SrSc(PO4)2 [C2/m]
functional: r2SCAN shifted to the HSE06 gap
computed onset above band gap: 0.46 eV
onset of direct absorption at 10 per μm: 2.61 eV
direct absorption at 589 nm: 0.00 per μm
efficiency of an ideal solar cell 0.5 μm thick by direct absorption: 10.9 %

Nb2VRh5 [Pbam]
functional: DFT-r2SCAN
largest spin moment within a sphere: 1.39 μB
best other order less best altermagnet: -14 meV per magnetic atom

Ca2IrPt3Sn4 [P-4m2], 119Sn Mössbauer spectroscopy
functional: DFT-r2SCAN
mean isomer shift against CaSnO3 or SnO2: 1.59 mm/s

Ca7SeCl12 [R-3]
functional: r2SCAN+rVV10
mean Bader basin volume (Ca): 13.3 Å³
mean Bader basin volume (Se): 35.8 Å³
mean Bader basin volume (Cl): 36.0 Å³

SbB2O4F [P32]
functional: DFT-r2SCAN
energy above hull: 8 meV/atom
cohesive energy: 5.71 eV/atom
density: 4.45 g/cm³
formation energy with spin-orbit coupling: -2.304 eV/atom

La2RhIr3Ga4 [P-4m2]
functional: DFT-r2SCAN
colour CIELAB (L*): 79
colour CIELAB (a*): -2
colour CIELAB (b*): 0.00
colour CIELAB (C*): 2

CoPtBe2 [Fm-3m]
functional: DFT-r2SCAN
interband ε2 (0.5 eV): 22
interband ε2 (0.75 eV): 32
interband ε2 (1 eV): 26
interband ε2 (1.25 eV): 23
interband ε2 (1.5 eV): 24
interband ε2 (2 eV): 28

Y10CoAl3 [P63/mmc]
functional: DFT-r2SCAN
mean Bader basin volume (Y): 22.5 Å³
mean Bader basin volume (Co): 33.2 Å³
mean Bader basin volume (Al): 36.7 Å³

NbIrB3 [Cmcm]
functional: DFT-r2SCAN
elastic constant (C11): 519 GPa
elastic constant (C12): 196 GPa
elastic constant (C13): 212 GPa
elastic constant (C22): 629 GPa
elastic constant (C23): 202 GPa
elastic constant (C33): 496 GPa

PbAc2Si2S8 [Cc]
functional: r2SCAN+rVV10
nearest neighbours (Si–S): 2.11 Å
nearest neighbours (Pb–S): 2.84 Å
nearest neighbours (Ac–S): 2.93 Å

Na2CuScF7 [Pnma]
functional: r2SCAN+U
electrons per atom (filled shells, Cu 3d): 9.1
band centre from the valence band top (filled shells, Cu 3d): -2.90 eV
electrons per atom (filled shells, Sc 3d): 1.0
band centre from the valence band top (filled shells, Sc 3d): -3.37 eV
electrons per atom (filled shells, F 2p): 5.7
band centre from the valence band top (filled shells, F 2p): -2.77 eV

indium(III) telluride (In2Te3) [C2/m]
functional: r2SCAN+rVV10
mean Bader basin volume (In): 23.5 Å³
mean Bader basin volume (Te): 43.7 Å³

MgHfZrIn [P4/nmm]
functional: DFT-r2SCAN
nearest neighbours (Hf–Hf): 3.12 Å
nearest neighbours (Mg–Mg): 3.12 Å
nearest neighbours (Zr–In): 3.12 Å

WMo4 [C2/m]
functional: DFT-r2SCAN
unscreened plasma energy of free electrons: 8.06 eV
least unscreened plasma energy over polarisations: 7.84 eV
lowest plasmon: 11.07 eV
sunlight absorbed by an opaque piece: 35 %
daylight through a 10 nm film: 14 %
width of hyperbolic range: 0.00 eV

ErS2 [P4/nmm]
functional: DFT-r2SCAN
interband ε2 (0.5 eV): 5.6
interband ε2 (0.75 eV): 1.5
interband ε2 (1 eV): 0.75
interband ε2 (1.25 eV): 0.71
interband ε2 (1.5 eV): 0.81
interband ε2 (2 eV): 0.90

MgHfAu4 [C2/m]
functional: DFT-r2SCAN
permittivity at 633 nm (ε1): 3.8
permittivity at 633 nm (ε2): 19

CrFe7 [I4/mmm]
functional: DFT-r2SCAN
states at the Fermi level per eV per atom of its element (Cr 3d): 0.54
states at the Fermi level per eV per atom of its element (Fe 3d): 0.38

C20H20N6NiO10 [P-1]
functional: r2SCAN+rVV10
electrons per atom (filled shells, Ni 3d): 8.3
band centre from the valence band top (filled shells, Ni 3d): -1.42 eV
electrons per atom (filled shells, C 2p): 2.6
band centre from the valence band top (filled shells, C 2p): -5.53 eV
electrons per atom (filled shells, O 2p): 4.6
band centre from the valence band top (filled shells, O 2p): -4.34 eV

Hf3Te4 [P63/m]
functional: r2SCAN+rVV10
reflectance (450 nm): 30 %
reflectance (550 nm): 35 %
reflectance (633 nm): 29 %
reflectance (650 nm): 29 %

Ca3Zn2Ga9 [Immm]
functional: DFT-r2SCAN
states at the Fermi level: 0.31 per eV per atom

Ag2GeSbTe4 [P2/m]
functional: r2SCAN+rVV10
elastic constant (C44): 32.5 GPa
elastic constant (C55): 32.1 GPa
elastic constant (C66): 30.1 GPa
elastic constant (C15): -11.7 GPa
elastic constant (C25): 11.8 GPa
elastic constant (C35): 0.0 GPa

CaYPuO6 [P-31c]
functional: r2SCAN+U
field gradient Vzz (Ca): 1.29 ×10²¹ V/m²
field gradient's asymmetry (Ca): 0.00
quadrupole coupling size (Ca): 1.28 MHz
highest NQR line (Ca): 0.274 MHz
field gradient Vzz (Y): 9.30 ×10²¹ V/m²
field gradient's asymmetry (Y): 0.00

tetragonal indium monotelluride [I4/mcm]
functional: r2SCAN+rVV10
electrons per atom (filled shells, In 5s): 1.5
band centre from the Fermi level (filled shells, In 5s): -4.89 eV
electrons per atom (filled shells, In 5p): 1.4
electrons per atom (filled shells, Te 5s): 1.7
band centre from the Fermi level (filled shells, Te 5s): -11.51 eV
electrons per atom (filled shells, Te 5p): 4.3

RbPrW2O8 [C2/c]
functional: DFT-r2SCAN
formation energy: -2.74 eV/atom